Calculated properties

We ran r2SCAN molecular dynamics on the recoil ejection of H from the surface of Si(111)–H (one H per top Si atom) modified by 5.2 nm⁻² of added H (outermost H coordinated to 1 Si of the surface, one run after a 4.29 eV kick straight out along the normal, lateral cell area 1.15 nm², 0 K) and found that its magnetic moment within the H's atomic spheres (at 1.92 fs) is 0.00 μB, its magnetic moment within the H's atomic spheres (at 4.08 fs) is 0.00 μB, its magnetic moment within the H's atomic spheres (at 6.82 fs) is 0.00 μB, its magnetic moment within the H's atomic spheres (at 11.21 fs) is 0.31 μB and its magnetic moment within the H's atomic spheres (at 20.06 fs) is 0.36 μB.